- tetragonal Fe3Al4 intermetallic [I4/mmm], point defect Zn_Fe (9-fold site), 1 out of 15: DFT (PBEsol) substitution energy 0.87 eV
- tetragonal Mg5Zn4 intermetallic [I4/mmm], (100)-oriented surface, slab thickness = 4.4 Å: HSEsol work function 3.74 eV
- tetragonal calcium aluminum oxide Ca3Al2O6 [I4/mmm], point defect Se_O (next to 1 Al), 1 out of 30: SevenNet-l3i5 (machine-learned potential) substitution energy 4.30 eV
- monoclinic hafnium tin oxide HfSn3O8 [Cm], neutral point defect O_i, 36 atoms per supercell: evGW0@PBEsol calculated maximum gap around the Fermi energy 4.289 eV, calculated energy gap between occupied and unoccupied states 4.289 eV